| Formula | Symmetry | Functional | Result | experiment |
|---|---|---|---|---|
| brownmillerite dicalcium aluminate | - | Boltzmann equation in r2SCAN | relative coherence contribution to the lattice thermal conductivity at 300 K (BTE, r2SCAN) 16.13 %; highest-to-lowest directional ratio of lattice thermal conductivity κ<sub>l</sub> at 300 K obtained by solving the BTE with r2SCAN force constants 1.33; lowest directional κ<sub>L</sub> at 300 K (r2SCAN, phonon BTE) 4.67 W/(m·K); mean phonon Γ/ω (r2SCAN, 300 K) 3.3 %; directionally averaged lattice contribution to the thermal conductivity at 300 K (DFT, r2SCAN) 5.46 W/(m·K) | - |
| AcN (actinium nitride) | P6<sub>3</sub>mc | Boltzmann equation in r2SCAN+rVV10 | relative coherence contribution to the lattice thermal conductivity at 300 K (BTE, r2SCAN) 0.26 %; highest-to-lowest directional ratio of lattice thermal conductivity κ<sub>l</sub> at 300 K obtained by solving the BTE with r2SCAN force constants 1.34; lowest directional κ<sub>L</sub> at 300 K (r2SCAN, phonon BTE) 19.93 W/(m·K); mean phonon Γ/ω at 300 K (r2SCAN BTE) 0.89 %; κ<sub>l</sub>,avg (300 K, phonon BTE, r2SCAN) 22.19 W/(m·K); mean phonon thermal conductivity κ<sub>ph</sub> at 300 K and 20 nm grain size calculated using r2SCAN with van der Waals corrections 6.66 W/(m·K) | - |
| ordered CdTe<sub>0.75</sub>Se<sub>0.25</sub> | Pmm2 | Boltzmann equation in r2SCAN+rVV10 | relative coherence contribution to the lattice thermal conductivity at 300 K (BTE, r2SCAN) 3.05 %; highest-to-lowest directional ratio of lattice thermal conductivity κ<sub>l</sub> at 300 K obtained by solving the BTE with r2SCAN force constants 1.13; lowest directional κ<sub>L</sub> at 300 K (r2SCAN, phonon BTE) 3.47 W/(m·K); mean phonon Γ/ω at 300 K (r2SCAN BTE) 3.10 %; direction-averaged lattice thermal conductivity κ<sub>L</sub> at 300 K from dispersion-corrected r2SCAN 3.7 W/(m·K) | - |
| Zr<sub>3</sub>AuO | Cmcm | Boltzmann equation in r2SCAN | relative coherence contribution to the lattice thermal conductivity at 300 K (BTE, r2SCAN) 3.67 %; mean phonon Γ/ω (r2SCAN, 300 K) 2.1 % | - |
| Li<sub>2</sub>MgGeO<sub>4</sub> (lithium magnesium germanate) | Pc | Boltzmann equation in r2SCAN | relative coherence contribution to the lattice thermal conductivity at 300 K (BTE, r2SCAN) 2.31 %; highest-to-lowest directional ratio of lattice thermal conductivity κ<sub>l</sub> at 300 K obtained by solving the BTE with r2SCAN force constants 1.26; lowest directional κ<sub>L</sub> at 300 K (r2SCAN, phonon BTE) 13.69 W/(m·K); mean phonon Γ/ω at 300 K (r2SCAN BTE) 1.00 %; κ<sub>l</sub>,avg (300 K, phonon BTE, r2SCAN) 15.08 W/(m·K) | - |
| orthorhombic zinc silicon nitride | Pna2<sub>1</sub> | Boltzmann equation in r2SCAN | relative coherence contribution to the lattice thermal conductivity at 300 K (BTE, r2SCAN) 0.41 %; highest-to-lowest directional ratio of lattice thermal conductivity κ<sub>l</sub> at 300 K obtained by solving the BTE with r2SCAN force constants 1.25; lowest directional κ<sub>L</sub> at 300 K (r2SCAN, phonon BTE) 49.51 W/(m·K); mean phonon Γ/ω at 300 K (r2SCAN BTE) 0.76 %; κ<sub>l</sub>,avg (300 K, phonon BTE, r2SCAN) 54.62 W/(m·K) | - |
| BiSbS<sub>3</sub> | Pnma | Boltzmann equation in r2SCAN+rVV10 | relative coherence contribution to the lattice thermal conductivity at 300 K (BTE, r2SCAN) 16.00 %; highest-to-lowest directional ratio of lattice thermal conductivity κ<sub>l</sub> at 300 K obtained by solving the BTE with r2SCAN force constants 4.71; minimum over directions of the lattice thermal conductivity (LTC) at 300 K using r²SCAN with a dispersion correction 0.66 W/(m·K); mean relative phonon linewidth at 300 K (dispersion-corrected r2SCAN) 4.3 %; κ<sub>l</sub>,avg (300 K, phonon BTE, r2SCAN) 1.59 W/(m·K) | - |
| Zn5Te4S | Imm2 | Boltzmann equation in r2SCAN+rVV10 | relative coherence contribution to the lattice thermal conductivity at 300 K (BTE, r2SCAN) 1.27 %; highest-to-lowest directional ratio of lattice thermal conductivity κ<sub>l</sub> at 300 K obtained by solving the BTE with r2SCAN force constants 1.28; lowest directional κ<sub>L</sub> at 300 K (r2SCAN, phonon BTE) 7.91 W/(m·K); mean phonon Γ/ω at 300 K (r2SCAN BTE) 1.27 %; direction-averaged lattice thermal conductivity κ<sub>L</sub> at 300 K from dispersion-corrected r2SCAN 9.02 W/(m·K) | - |
| CaBi<sub>4</sub>O<sub>9</sub> | P2/c | Boltzmann equation in r2SCAN+rVV10 | relative coherence contribution to the lattice thermal conductivity at 300 K (BTE, r2SCAN) 27.96 %; highest-to-lowest directional ratio of lattice thermal conductivity κ<sub>l</sub> at 300 K obtained by solving the BTE with r2SCAN force constants 1.33; lowest directional κ<sub>L</sub> at 300 K (r2SCAN, phonon BTE) 1.47 W/(m·K); mean phonon Γ/ω at 300 K (r2SCAN BTE) 4.15 %; κ<sub>l</sub>,avg (300 K, phonon BTE, r2SCAN) 1.66 W/(m·K); mean phonon thermal conductivity κ<sub>ph</sub> at 300 K and 20 nm grain size calculated using r2SCAN with van der Waals corrections 1.11 W/(m·K) | - |
| Zn<sub>3</sub>TeS<sub>2</sub> | Fdd2 | Boltzmann equation in r2SCAN+rVV10 | relative coherence contribution to the lattice thermal conductivity at 300 K (BTE, r2SCAN) 2.15 %; mean phonon Γ/ω at 300 K (r2SCAN BTE) 1.50 %; κ<sub>l</sub>,avg (300 K, phonon BTE, r2SCAN) 10.93 W/(m·K) | - |
| ordered Mg<sub>0.75</sub>Zn<sub>0.25</sub>S | P-43m | Boltzmann equation in r2SCAN | relative coherence contribution to the lattice thermal conductivity at 300 K (BTE, r2SCAN) 1.53 %; highest-to-lowest directional ratio of lattice thermal conductivity κ<sub>l</sub> at 300 K obtained by solving the BTE with r2SCAN force constants 1.00; lowest directional κ<sub>L</sub> at 300 K (r2SCAN, phonon BTE) 17.72 W/(m·K); mean phonon Γ/ω at 300 K (r2SCAN BTE) 0.78 %; directionally averaged lattice contribution to the thermal conductivity at 300 K (DFT, r2SCAN) 17.7 W/(m·K) | - |
| Ag<sub>2</sub>ZnSiTe<sub>4</sub> | I-4 | Boltzmann equation in r2SCAN+rVV10 | relative coherence contribution to the lattice thermal conductivity at 300 K (BTE, r2SCAN) 8.00 %; highest-to-lowest directional ratio of lattice thermal conductivity κ<sub>l</sub> at 300 K obtained by solving the BTE with r2SCAN force constants 1.14; lowest directional κ<sub>L</sub> at 300 K (r2SCAN, phonon BTE) 1.00 W/(m·K); mean phonon Γ/ω at 300 K (r2SCAN BTE) 3.80 %; κ<sub>l</sub>,avg (300 K, phonon BTE, r2SCAN) 1.10 W/(m·K) | - |
| Ag<sub>2</sub>CdSiTe<sub>3</sub>Se | Cm | Boltzmann equation in r2SCAN+rVV10 | relative coherence contribution to the lattice thermal conductivity at 300 K (BTE, r2SCAN) 20.29 %; κ<sub>L</sub>,max/κ<sub>L</sub>,min (r2SCAN+vdW, 300 K) 1.38; minimum over directions of the lattice thermal conductivity (LTC) at 300 K using r²SCAN with a dispersion correction 0.44 W/(m·K); mean relative phonon linewidth at 300 K (dispersion-corrected r2SCAN) 7.1 %; κ<sub>l</sub>,avg (300 K, phonon BTE, r2SCAN) 0.55 W/(m·K) | - |
| LiNO3 | R-3c | Boltzmann equation in r2SCAN+rVV10 | relative coherence contribution to the lattice thermal conductivity at 300 K (BTE, r2SCAN) 9.33 %; highest-to-lowest directional ratio of lattice thermal conductivity κ<sub>l</sub> at 300 K obtained by solving the BTE with r2SCAN force constants 1.08; lowest directional κ<sub>L</sub> at 300 K (r2SCAN, phonon BTE) 3.49 W/(m·K); mean phonon Γ/ω at 300 K (r2SCAN BTE) 4.24 %; κ<sub>l</sub>,avg (300 K, phonon BTE, r2SCAN) 3.58 W/(m·K) | thermal conductivity 1.35 W/(m K) |
| scheelite-type sodium neodymium tungstate | I-4 | Boltzmann equation in r2SCAN | relative coherence contribution to the lattice thermal conductivity at 300 K (BTE, r2SCAN) 14.48 %; highest-to-lowest directional ratio of lattice thermal conductivity κ<sub>l</sub> at 300 K obtained by solving the BTE with r2SCAN force constants 1.28; minimum over directions of the r2SCAN lattice thermal conductivity (LTC) at 300 K 1.79 W/(m·K); mean phonon Γ/ω at 300 K (r2SCAN BTE) 3.23 %; κ<sub>l</sub>,avg (300 K, phonon BTE, r2SCAN) 2.13 W/(m·K) | - |
| CaCd3O4 | Cmmm | Boltzmann equation in r2SCAN | relative coherence contribution to the lattice thermal conductivity at 300 K (BTE, r2SCAN) 5.00 %; highest-to-lowest directional ratio of lattice thermal conductivity κ<sub>l</sub> at 300 K obtained by solving the BTE with r2SCAN force constants 1.36; lowest directional κ<sub>L</sub> at 300 K (r2SCAN, phonon BTE) 7.36 W/(m·K); mean phonon Γ/ω at 300 K (r2SCAN BTE) 4.40 %; κ<sub>l</sub>,avg (300 K, phonon BTE, r2SCAN) 8.35 W/(m·K); isotropically averaged lattice contribution to the thermal conductivity for a crystallite size of 20 nm at 300 K (DFT, r2SCAN) 2.9 W/(m·K) | - |
| Y<sub>6</sub>FeSi<sub>2</sub>S<sub>14</sub> | P3 | Boltzmann equation in r2SCAN | relative coherence contribution to the lattice thermal conductivity at 300 K (BTE, r2SCAN) 30.81 %; mean phonon Γ/ω (r2SCAN, 300 K) 4.0 % | - |
| Cu2Al2Te3Se | C2 | Boltzmann equation in r2SCAN | relative coherence contribution to the lattice thermal conductivity at 300 K (BTE, r2SCAN) 0.92 %; highest-to-lowest directional ratio of lattice thermal conductivity κ<sub>l</sub> at 300 K obtained by solving the BTE with r2SCAN force constants 1.15; lowest directional κ<sub>L</sub> at 300 K (r2SCAN, phonon BTE) 7.07 W/(m·K); mean phonon Γ/ω at 300 K (r2SCAN BTE) 1.46 %; κ<sub>l</sub>,avg (300 K, phonon BTE, r2SCAN) 7.69 W/(m·K) | - |
| Sr<sub>3</sub>BiN | Pm-3m | Boltzmann equation in r2SCAN | relative coherence contribution to the lattice thermal conductivity at 300 K (BTE, r2SCAN) 8.16 %; highest-to-lowest directional ratio of lattice thermal conductivity κ<sub>l</sub> at 300 K obtained by solving the BTE with r2SCAN force constants 1.00; lowest directional κ<sub>L</sub> at 300 K (r2SCAN, phonon BTE) 2.87 W/(m·K); mean phonon Γ/ω at 300 K (r2SCAN BTE) 3.33 %; κ<sub>l</sub>,avg (300 K, phonon BTE, r2SCAN) 2.87 W/(m·K); isotropically averaged lattice contribution to the thermal conductivity for a crystallite size of 50 nm at 300 K (DFT, r2SCAN) 2.2 W/(m·K) | - |
| stannite CuZn<sub>2</sub>GaSe<sub>4</sub> | - | Boltzmann equation in r2SCAN | relative coherence contribution to the lattice thermal conductivity at 300 K (BTE, r2SCAN) 2.00 %; highest-to-lowest directional ratio of lattice thermal conductivity κ<sub>l</sub> at 300 K obtained by solving the BTE with r2SCAN force constants 1.08; lowest directional κ<sub>L</sub> at 300 K (r2SCAN, phonon BTE) 9.17 W/(m·K); mean phonon Γ/ω at 300 K (r2SCAN BTE) 1.40 %; directionally averaged lattice contribution to the thermal conductivity at 300 K (DFT, r2SCAN) 9.4 W/(m·K) | - |
| ZnAlSbTe | R3m | Boltzmann equation in r2SCAN+rVV10 | relative coherence contribution to the lattice thermal conductivity at 300 K (BTE, r2SCAN) 0.31 %; highest-to-lowest directional ratio of lattice thermal conductivity κ<sub>l</sub> at 300 K obtained by solving the BTE with r2SCAN force constants 1.12; lowest directional κ<sub>L</sub> at 300 K (r2SCAN, phonon BTE) 15.06 W/(m·K); mean phonon Γ/ω at 300 K (r2SCAN BTE) 0.65 %; κ<sub>l</sub>,avg (300 K, phonon BTE, r2SCAN) 16.25 W/(m·K) | - |